Computed values

Ga4NP2As (R3m) was studied in SevenNet-l3i5 (machine-learned potential), where its atomic volume equals 19.1 Å³/atom.
Within TM, Ru2Al3 (I4/mmm) is found to have a DOS within ~0.2 eV of E_F of 0.267 states/eV per atom.
Within rVV10, InSbCl6 (P312) is found to have a formation enthalpy of -1.15 eV atom⁻¹.
CaZn7O8 (P3m1) (+0.75% (10-10) biaxial strain) was studied in PBEsol (remark: doubtful), where its mean clamped-ion dielectric constant equals 4.849 and its directionally averaged long-wavelength refractive index equals 2.202.
Within r2SCAN, BaPtSe (P6_3/mmc) is found to have a volumetric mass density of 8.839 g cm⁻³, a mean nearest-neighbour distance of 2.860 Å, an a of 4.476 Å, a cell parameter along the c axis of 8.907 Å and a ⟨d⟩ from the Se site to its 3 NNs of 2.584 Å.
Within r2SCAN, wurtzite-derived Mg2SbN3 (Cmc21) (-0.8% uniaxial strain along [001]) is found to have a calculated smallest direct gap of 1.958 eV.
Within SG4, CsRb2TlCl6 (R3) is found to have a calculated E_g of 2.72 eV.
Within r2SCAN, Ti2BiSb3 (Fmm2) is found to have an atomic volume of 22.3 Å³/atom.
lanthanum copper oxysulfide (Cmme) was studied in r2SCAN (remark: without LO-TO splitting), where its highest phonon wavenumber at q = 0 (without LO–TO splitting) equals 473 cm^-1.
Sr2PdIn3 (Cm) was studied in r2SCAN, where its electrical resistivity at 300 K equals 30.0 μΩ-cm.
Ca2Al2In (Immm) was studied in PET-MAD-S 1.6 (machine-learned potential), where its formation enthalpy equals -0.33 eV atom⁻¹.
Within r²SCAN+rVV10, CdZn3Se3Te (Pmm2) is found to have a calculated smallest direct gap of 1.218 eV.
Within GFN1-xTB (tight binding), tungstenite (tungsten(IV) sulfide) (P6_3/mmc) (+1.5% [11-20] uniaxial strain) is found to have an elastic strain energy of 2.233 meV per atom and a σ_uniaxial (tensile > 0) of 2.737 GPa.
La2YNi2 (Cmmm) was studied in PBEsol, where its atomic volume equals 23.8 Å³/atom.
Within PBEsol, CoNiVSi3 (I212121) is found to have an isotropic shear modulus μ (Hill approximation) of 95.84 GPa, an E_Hill of 246.3 GPa, a maximum zone-centre vibrational frequency of the computational cell of 419.9 cm^-1, a ΔE_mix vs. P-4m2 Co2VSi3 and P-4m2 Ni2VSi3 of -42.94 meV per atom, a ν_VRH of 0.285 and a longitudinal sound velocity v_l (polycrystalline) of 7.663 km s⁻¹.
Within WC, hcp elemental tin is found to have a DOS within ~0.2 eV of E_F of 0.504 states/eV per atom.
Within HISS, HfTiGa2 (P4/mmm) is found to have a calculated E_g of 0.00 eV.
Within PBEsol, SrAl2Y (Fm-3m) (remark: without LO-TO splitting) is found to have a highest phonon wavenumber at q = 0 (without LO–TO splitting) of 213 cm^-1.
Ag2HgGeS2Te2 (C2) was studied in MACE-MPA-0 (machine-learned potential), where its compression modulus equals 37 GPa.
GeGaAsSe (P3m1) was studied in LDA+SOC, where its calculated smallest direct gap equals 0.410 eV.
Within HISS, Co2PdPt5 (I4/mmm) (-1.2% uniaxial strain along [001]) is found to have a net magnetization of 0.92 μB/atom.
Ta3Ti3N4 (P4mm) was studied in PET-OMat-S (machine-learned potential), where its single-crystal elastic constant C44 equals 84.76 GPa, its ν_VRH equals 0.308, its longitudinal sound velocity v_l (polycrystalline) equals 6.057 km s⁻¹, its speed of sound (shear waves, polycrystal) equals 3.193 km s⁻¹ and its Debye temperature derived from elastic moduli equals 464.4 K.
Within PET-OMat-S (machine-learned potential), CaAu2GeS4 (I222) is found to have an isotropic shear modulus μ (Hill approximation) of 6.06 GPa, an E_Hill of 15.72 GPa, a ν_VRH of 0.297, a longitudinal sound velocity v_l (polycrystalline) of 2.031 km s⁻¹, a speed of sound (shear waves, polycrystal) of 1.091 km s⁻¹ and a Debye temperature derived from elastic moduli of 122.6 K.
Within LDA, Li2CdCl2Br2 (Cmmm) is found to have a conduction-band effective mass of 0.31 m_e.
Within DD-RSH-CAM, HfSn3S7Se (P3m1) is found to have a calculated smallest direct gap of 2.358 eV.
In2AlP3 (C222_1) was studied in PBEsol (remark: without LO-TO splitting), where its highest phonon wavenumber at q = 0 (without LO–TO splitting) equals 421 cm^-1.
NbMo5 (P4/mmm) was studied in PET-MAD-S 1.6 (machine-learned potential), where its isotropic shear modulus μ (Hill approximation) equals 89.75 GPa, its E_Hill equals 228.6 GPa, its single-crystal elastic constant C11 equals 306.2 GPa, its single-crystal elastic constant C12 equals 100.7 GPa, its single-crystal elastic constant C13 equals 98.97 GPa and its single-crystal elastic constant C33 equals 305.6 GPa.
Within PET-OMat-S (machine-learned potential), MgZn5S3Se3 (P3m1) (remark: without LO-TO splitting) is found to have a highest phonon wavenumber at q = 0 (without LO–TO splitting) of 363 cm^-1.
Within r2SCAN, KCaIrH6 (F-43m) is found to have an atomic volume of 11.8 Å³/atom.
InGa2AlP2As2 (Cm) was studied in LDA, where its calculated E_g equals 0.72 eV.
Within SCAN, YAuGa (P63/mmc) is found to have a formation enthalpy of -1.08 eV atom⁻¹.
Within r2SCAN, NiCuZnAl (P4mm) (keeping the PdCuZnAl lattice) is found to have an electrical resistivity at 300 K of 8.8 μΩ-cm.